Simulation summary

- B4C4LuY [No. 83], neutral C vacancy (V(C)), 40-atom cell, μi = μi(pure element): r²SCAN formation enthalpy 3.57 eV
- beta-Ga2Se3 [Cc], neutral Ga vacancy (site 1 of 2), 30-atom cell, Ga-rich: AM05 (remark: doubtful: it includes the strain energy of another functional's geometry) formation enthalpy 2.82 eV
- GaAlNAs [P3m1], neutral Al-on-Ga antisite, 36-atom cell, from the pure elements: SevenNet-l3i5 (machine-learned potential) formation enthalpy -0.74 eV
- Mg2O6SiTi [No. 146], neutral Mg-on-Ti antisite (Mg(Ti)), 40-atom cell, μi = μi(pure element): MACE-MPA-0 (machine-learned potential) formation enthalpy 5.34 eV
- Ga2SeS [P63mc], neutral Se vacancy, under -1.5% of biaxial strain in the (0001) plane, 32-atom cell, from the pure elements: LDA (remark: doubtful: it includes the strain energy of another functional's geometry) formation enthalpy 2.60 eV
- RuNi2Si6 [Immm], neutral Si-on-Ni antisite, 36-atom cell, from the pure elements: r²SCAN (remark: doubtful: it includes the strain energy of another functional's geometry) formation enthalpy 2.69 eV
- ordered Ge0.625Si0.375 [No. 156], neutral Ge vacancy (V(Ge)) (site 3 of 5), Si-rich environment, 32 atoms per supercell: rev-vdW-DF2 (remark: doubtful: it includes the strain energy of another functional's geometry) formation enthalpy 2.15 eV
- TaNb3N4 [Cm], neutral N vacancy (next to 4 Nb and 2 Ta), 24-atom cell, from the pure elements: PBEsol formation enthalpy 4.83 eV
- Al5In [No. 12], neutral In vacancy (V(In)), In-rich environment, 36 atoms per supercell: PBEsol (remark: doubtful: it includes the strain energy of another functional's geometry) formation enthalpy 0.30 eV
- In2GaS4 [P3m1], neutral S vacancy (next to 3 In), 28-atom cell, from the pure elements: r2SCAN+D3(BJ) formation enthalpy 0.27 eV
- spinel Ga2O4Zn [No. 227], neutral Ga vacancy (V(Ga)), 28-atom cell, μi = μi(pure element): LDA (remark: doubtful: it includes the strain energy of another functional's geometry) formation enthalpy 9.85 eV
- O9Pb3Ti2Zr [No. 99], neutral Pb vacancy (V(Pb)) (site 3 of 3), 30-atom cell, μi = μi(pure element): PBEsol formation enthalpy 5.02 eV
- CuO3Ta [No. 63], neutral O vacancy (V(O)) (3-fold site), 30-atom cell, μi = μi(pure element): PBE formation enthalpy 3.90 eV
- palmierite-type O8P2Sr3, neutral Sr vacancy (V(Sr)) (6-fold site), 52-atom cell, μi = μi(pure element): PBEsol+D3 (remark: doubtful: it includes the strain energy of another functional's geometry) formation enthalpy 11.58 eV
- NbMo2CN2 [P3m1], neutral H interstitial, 24-atom cell, from the pure elements: LDA (remark: doubtful: it includes the strain energy of another functional's geometry) formation enthalpy 0.31 eV
- Hf2ZrCN2 [P-3m1], neutral N vacancy, 24-atom cell, from the pure elements: SevenNet-0 (machine-learned potential) formation enthalpy 3.29 eV
- CGe3 [No. 186], neutral Ge vacancy (V(Ge)) (next to 3 C), Ge-rich environment, 32 atoms per supercell: PBEsol formation enthalpy -0.13 eV
- alpha-CdP2, neutral P self-interstitial (P(i)), Cd-rich environment, 24 atoms per supercell: PBEsol+D3(BJ) formation enthalpy 1.90 eV
- MgZnGe2O6 [R3], neutral Mg interstitial, 40-atom cell, from the pure elements: r²SCAN (remark: doubtful: it includes the strain energy of another functional's geometry) formation enthalpy 2.20 eV
- A-La2O3, neutral O vacancy (V(O)) (4-fold site), O-rich environment, 30 atoms per supercell: SevenNet-0 (machine-learned potential) formation enthalpy 6.05 eV
- InGa3Te2Se2 [P3m1], neutral Ga-on-Te antisite (next to 3 Ga), 32-atom cell, from the pure elements: r2SCAN+D3(BJ) formation enthalpy 2.28 eV
- Ga2SSe2 [No. 1], neutral S vacancy (V(S)) (site 2 of 2), 30-atom cell, μi = μi(pure element): optB86b-vdW (remark: doubtful: it includes the strain energy of another functional's geometry) formation enthalpy 2.98 eV
- N3Nb2Ta [No. 187], neutral N vacancy (V(N)) (next to 6 Nb), 24-atom cell, μi = μi(pure element): PBEsol formation enthalpy 4.88 eV
- Na2Te4Zn3 [No. 215], neutral Na vacancy (V(Na)) (site 2 of 2), 36-atom cell, μi = μi(pure element): LDA formation enthalpy 1.55 eV
- η-NRu2Zr4, neutral O in an interstitial position (O(i)), 28-atom cell, μi = μi(pure element): r²SCAN formation enthalpy -5.05 eV
- CdZnSSe [Cm], neutral Zn interstitial, 36-atom cell, from the pure elements: PBE+D3 (remark: doubtful: it includes the strain energy of another functional's geometry) formation enthalpy 1.98 eV
- ordered Sn0.5Si0.5HfO4 [No. 44], neutral Hf vacancy (V(Hf)) (site 2 of 2), 24-atom cell, μi = μi(pure element): MACE-MPA-0 (machine-learned potential) formation enthalpy 15.95 eV
- Al2CoO4 spinel, neutral Al vacancy (V(Al)), 28-atom cell, μi = μi(pure element): AM05 (remark: doubtful: it includes the strain energy of another functional's geometry) formation enthalpy 7.00 eV
- MoS4V [No. 187], neutral S vacancy (Vac(S)) (next to 3 Mo), 24-atom cell, μi = μi(pure element): MACE-MPA-0 (machine-learned potential) (remark: doubtful: it includes the strain energy of another functional's geometry) formation enthalpy 2.11 eV
- rock-salt NY, neutral Li in an interstitial position (Li(i)), Y-rich environment, 32 atoms per supercell: AM05 (remark: doubtful: it includes the strain energy of another functional's geometry) formation enthalpy 1.82 eV
- rock-salt PbTe [Fm-3m], neutral Te vacancy, 32-atom cell, Te-rich: PBE formation enthalpy 1.97 eV
- W2SSe3 [P-6m2], neutral Se-on-S antisite, 36-atom cell, from the pure elements: LDA (remark: doubtful: it includes the strain energy of another functional's geometry) formation enthalpy 0.70 eV